compound & symmetry & system & theory & specific surface energy [J m-2] \\
\hline
K6MgO4 & P63mc & (10-10) surface & r2SCAN+rVV10 & 0.41 \\